DFT results

Calculations on triclinic C17H17N3OS (P-1) with HSE yield a calculated VBM–CBM gap of 2.97 eV.
With r2SCAN+rVV10, we obtain for monoclinic C15H18O3S2 (Cc) a C 2p electron count per atom (filled states) of 2.9, a DOS-weighted average of E − E_VBM over occupied C 2p states of -4.60 eV, a H 1s electron count per atom (filled states) of 0.7, a DOS-weighted average of E − E_VBM over occupied H 1s states of -5.16 eV, an O 2p electron count per atom (filled states) of 4.7 and a DOS-weighted average of E − E_VBM over occupied O 2p states of -3.77 eV.
Calculations on rhombohedral BiInRbH (R3m) with r2SCAN+rVV10 yield a conduction-band effective mass of 0.04 mₑ.
Calculations on monoclinic C17H17N3O (P2_1) with r2SCAN+rVV10 yield a mean Bader atomic volume of carbon of 9.4 Å3, a mean Bader atomic volume of hydrogen of 6.8 Å3, a mean Bader atomic volume of oxygen of 13.5 Å3 and a mean Bader atomic volume of nitrogen of 13.6 Å3.
With r2SCAN+U, we obtain for rhombohedral SnMnMg2O6 (R3) a shear modulus of 109 GPa, a tensile modulus of 274 GPa, a Poisson's ratio ν of 0.26, a mass density of 5.14 g/cm^3, an incompressibility K of 189 GPa and a universal elastic anisotropy (A_U) of 0.03.
With r²SCAN, we obtain for tetragonal Cu4Pt4Rh (I4/mmm) an imaginary part of the interband dielectric function at 3 eV of 12 and an imaginary part of the interband dielectric function at 5 eV of 5.1.
With r²SCAN, we obtain for orthorhombic In2Au10Sr (Fmmm) a reflectance at 450 nm of 60 %, a reflectance at 550 nm of 74 %, a reflectance at 633 nm of 76 % and a reflectance at 650 nm of 77 %.
With r²SCAN, we obtain for MgPtAu2 (P4/mmm) a Pt 5d PDOS at E_F (states/eV/Pt atom) of 0.092 and an Au 5d PDOS at E_F (states/eV/Au atom) of 0.055.
Calculations on triclinic C8H6BrN3O (P-1) with r2SCAN+rVV10 yield a mean Bader atomic volume of carbon of 9.7 Å3, a mean Bader atomic volume of hydrogen of 5.8 Å3, a mean Bader atomic volume of oxygen of 17.0 Å3, a mean Bader atomic volume of nitrogen of 14.1 Å3 and a mean Bader atomic volume of bromine of 34.8 Å3.
With r2SCAN+rVV10, we obtain for triclinic Fr3Te2Se2 (P-1) an intraband plasma frequency of 2.03 eV, a root-mean-square Fermi velocity of 3.23 ×10⁵ m/s, a resistivity–mean free path product (ρλ) of 55.1 ×10⁻¹⁶ Ω m², a smallest principal plasma frequency of 0.38 eV, a Drude plasma energy (maximum over directions) of 3.46 eV and a ρλ product along the best axis of 20.5 ×10⁻¹⁶ Ω m².
Calculations on VPd5Au2 (I4/mmm) with r²SCAN yield a calculated VBM–CBM gap of 0.00 eV.
Calculations on tetragonal InNi2CoC (P4/mmm) with r²SCAN yield an unscreened intraband plasma energy of 3.45 eV, a lowest plasmon frequency of 15.29 eV, a solar absorptivity of the opaque material of 53 %, a visible transmittance T_vis at a film thickness of 10 nm of 35 %, a hyperbolic bandwidth of 0.00 eV and a ⟨ε_2^inter⟩ (800–2500 nm) of 23.